1. hexagonal La(0001)/orthorhombic Zn2SnO4(001) [spinel (100)] interface: r²SCAN+rVV10 with HSE06 band edges (remark: this method failed a lab check: a barrier's change between two metals on one substrate) φBn -0.197 eV, φBp 3.01 eV
2. face-centered cubic Pd(100)/cuprite Cu2O(110) interface: r²SCAN+rVV10 with HSE06 band edges (remark: this method failed a lab check: a barrier's change between two metals on one substrate) φBn 1.10 eV, φBp 0.850 eV
3. P6/mmm TaB2(10-11) on P-4m2 AlInAs2(100) [zincblende (110)]: r²SCAN+rVV10 with HSE06 band edges (remark: this method failed a lab check: a barrier's change between two metals on one substrate) φBn 0.642 eV, φBp 0.756 eV
4. B2 NdHg(111)/trirutile ZnSb2O6(101) interface: r²SCAN+rVV10 with HSE06 band edges (remark: this method failed a lab check: a barrier's change between two metals on one substrate; 4f levels left out) φBn -0.687 eV, φBp 3.50 eV
5. WSi2N4 monolayer in contact with ZrN(100): r²SCAN+rVV10 with HSE06 band edges (remark: this method failed a lab check: a barrier's change between two contacts, against spectra) φBn 0.00792 eV, φBp 2.69 eV
6. NiAs-type RhTe(10-10)/cubic Si(110) interface, lattice match 2: r²SCAN+rVV10 with HSE06 band edges (remark: this method failed a lab check: a barrier's change between two metals on one substrate) φBn 0.645 eV, φBp 0.470 eV
7. face-centered cubic Al(110)/monoclinic AlGa3N4(010) [wurtzite (11-20)] interface: r²SCAN+rVV10 with HSE06 band edges (remark: this method failed a lab check: a barrier's change between two metals on one substrate) φBn 1.25 eV, φBp 2.49 eV
8. Fm-3m Al(100) on R-3m Ba3Nb2O8(01-12): r²SCAN+rVV10 with HSE06 band edges (remark: this method failed a lab check: a barrier's change between two metals on one substrate) φBn 1.59 eV, φBp 4.60 eV
9. RuO2/AlGaSb2(001): r²SCAN with HSE06 band edges (remark: this method failed a lab check: a barrier's change between two contacts on one III–V crystal; this method failed a lab check: a barrier's change between two nitrides or other such compounds on Si or Ge) φBn 0.972 eV, φBp -0.124 eV
10. cubic HfN(100)/hexagonal BaNiO3(10-10) interface: r²SCAN+rVV10 with HSE06 band edges (remark: this method failed a lab check: a barrier's change between two metals on one substrate) φBn 0.532 eV, φBp 2.66 eV
11. cubic ScSb(100)/cubic antiperovskite Sr3BiN(110) interface: r²SCAN+rVV10 with HSE06 band edges (remark: this method failed a lab check: a barrier's change between two metals on one substrate) φBn 0.929 eV
12. P42/mnm TaO2(100) on P-3c1 Mg4Nb2O9(0001): r²SCAN+rVV10 with HSE06 band edges (remark: this method failed a lab check: a barrier's change between two metals on one substrate) φBn 2.18 eV, φBp 3.07 eV
13. orthorhombic CrB(111)/trigonal Pr2O2S(01-11) interface: r²SCAN+rVV10 with HSE06 band edges (remark: this method failed a lab check: a barrier's change between two metals on one substrate; 4f levels left out) φBn 1.46 eV, φBp 2.41 eV
14. AuGa2 on InAlP2(110): r²SCAN with HSE06 band edges (remark: this method failed a lab check: a barrier's change between two contacts on one III–V crystal; this method failed a lab check: a barrier's change between two nitrides or other such compounds on Si or Ge) φBn 1.27 eV, φBp 0.960 eV
15. Mn5Si3/Si(110): r²SCAN with HSE06 band edges φBn 0.445 eV, φBp 0.674 eV
16. Li/Si(111): r²SCAN with HSE06 band edges (remark: this method failed a lab check: a barrier's change between two contacts on one III–V crystal; this method failed a lab check: a barrier's change between two nitrides or other such compounds on Si or Ge) φBn 0.249 eV, φBp 0.870 eV
17. D8m W5Si3(110)/mullite-type Bi2Al4O9(100) interface, lattice match 2: r²SCAN+rVV10 with HSE06 band edges (remark: this method failed a lab check: a barrier's change between two metals on one substrate) φBn 0.711 eV, φBp 3.15 eV
18. Gd/InGaAs2(001): r²SCAN with HSE06 band edges (remark: this method failed a lab check: a barrier's change between two contacts on one III–V crystal; this method failed a lab check: a barrier's change between two nitrides or other such compounds on Si or Ge; 4f levels left out) φBn -0.248 eV, φBp 0.767 eV
19. tetragonal Ti5Te4(110)/cubic RbI(100) interface, lattice match 2: r²SCAN+rVV10 with HSE06 band edges (remark: this method failed a lab check: a barrier's change between two metals on one substrate) φBn 1.58 eV, φBp 3.03 eV
20. Fddd TiGe2(001) on C2/c Nb2O5(100): r²SCAN+rVV10 with HSE06 band edges (remark: this method failed a lab check: a barrier's change between two metals on one substrate) φBn 0.751 eV, φBp 3.36 eV
21. orthorhombic ScGe(111)/orthorhombic Te2SO7(010) interface: r²SCAN+rVV10 with HSE06 band edges (remark: this method failed a lab check: a barrier's change between two metals on one substrate) φBn 1.14 eV, φBp 3.69 eV
22. PdSe2 monolayer in contact with Zn(10-10): r²SCAN+rVV10 with HSE06 band edges (remark: this method failed a lab check: a barrier's change between two contacts, against spectra) φBn 0.802 eV, φBp 1.44 eV
23. rhombohedral Ni3Se2(10-11)/bixbyite Gd2O3(110) interface: r²SCAN+rVV10 with HSE06 band edges (remark: this method failed a lab check: a barrier's change between two metals on one substrate; 4f levels left out) φBn 2.71 eV, φBp 2.69 eV
24. interface between a-Tm0.7Si0.3O1.65 and GaN: r²SCAN with hybrid band edges (remark: a learned potential made the glass; this method failed a lab check: barrier for electrons; 4f levels left out) CBO (insulator relative to the semiconductor) 2.27 eV